{"formula": "amorphous Zr50Bi27Ti23 oxide", "xc": "r²SCAN+rVV10", "remark": "a learned potential made the glass", "density (d) [g/cc]": 6.224, "Young's modulus [GPa]": 104, "mean cation coordination number": 6.09, "average bond length [Å]": 2.147, "formation energy E_f [eV per atom]": -3.02}
{"formula": "amorphous Hf62La38 oxynitride with 22% N", "xc": "r²SCAN+rVV10", "remark": "a learned potential made the glass", "density (d) [g/cc]": 8.307, "Young's modulus [GPa]": 113, "mean cation coordination number": 6.28, "average bond length [Å]": 2.281, "formation energy E_f [eV per atom]": -3.26}
{"formula": "amorphous Zn56Ge28W11Al5 oxide", "xc": "r²SCAN+rVV10", "remark": "a learned potential made the glass", "density (d) [g/cc]": 5.331, "Young's modulus [GPa]": 80.6, "mean cation coordination number": 4.48, "average bond length [Å]": 1.906, "formation energy E_f [eV per atom]": -1.85}
{"formula": "Ge₅Sb₃₄Se₅₆S₅ glass", "xc": "r²SCAN with HSE06's shift", "remark": "a learned potential made the glass", "n(1550 nm)": 3.077}
{"formula": "Si₁₈Se₁₄.₈S₆₇.₂ glass", "xc": "HSE06", "remark": "a learned potential made the glass", "calculated bandgap without tail states [eV]": 3.22}
{"formula": "amorphous Si72Y23Al5 oxynitride with 72% N", "xc": "r²SCAN with HSE06's shift", "remark": "a learned potential made the glass", "calculated Tauc optical gap [eV]": 4.44, "n(633 nm)": 2.019}
{"formula": "Si₁₁As₆Se₈₃ glass", "xc": "r²SCAN+rVV10", "remark": "a learned potential made the glass", "density (d) [g/cc]": 3.917, "Young's modulus [GPa]": 11.9, "⟨CN⟩": 2.28, "average bond length [Å]": 2.343, "formation energy E_f [eV per atom]": -0.0973}
{"formula": "64.8Al₂O₃·25.7Ta₂O₅·9.5HfO₂ glass", "xc": "r²SCAN+rVV10", "remark": "a learned potential made the glass", "density (d) [g/cc]": 5.175, "Young's modulus [GPa]": 135, "mean cation coordination number": 4.93, "average bond length [Å]": 1.879, "formation energy E_f [eV per atom]": -3.17}